Calculated properties

According to HSE06, monoclinic Y4HfC3N2 (Cm, monoclinic) (remark: doubtful: it includes the strain energy of another functional's geometry) has an energy of mixing from Y4HfN5 and Y4HfC5 in the I4/m structure of -5.027 meV/atom.